| formula | system | method | remark | result |
|---|---|---|---|---|
| Si0.5Ge0.5(100)-(2×1), with one Cl on each dimer atom | surface Cl atom (bonded to Si, and to Hf of the adsorbate; 0.9 Å below the adsorbate-free surface's top heavy atom) beside intact adsorbed Hf(NMe2)4, coverage 0.82 per nm² | r2SCAN+rVV10 | one random arrangement of the alloy; at best metastable, as a reacted form is lower | d(Cl–Si) 2.35 Å; surface–adsorbate Cl–Hf bond length 2.77 Å |
| Ir(111), with a quarter layer of O in fcc hollows (2×2) | Cl atom (bonded to Si) of intact adsorbed SiCl2, coverage 0.98 per nm² | r2SCAN+rVV10 | a bond of the surface opens | d(Cl–Si) 2.03 Å; height above the topmost non-hydrogen atom of the adsorbate-free surface 2.6 Å |
| clean (111)-oriented Cu₂O surface | Cl atom (in ClH2Si; bonded to Si, and to Cu of the surface) of reacted SiH2Cl2 (split into ClH2Si (on Cu and O) and Cl (on Cu)), coverage 0.81 per nm² | r2SCAN+rVV10 | another termination may be more stable; the surface is metastable, as it has a lower form; includes a rearrangement of the slab; other products may be lower | d(Cl–Si) 2.18 Å; adsorbate–substrate bond distance d(Cl–Cu) 2.23 Å; height above the topmost non-hydrogen atom of the adsorbate-free surface 1.6 Å |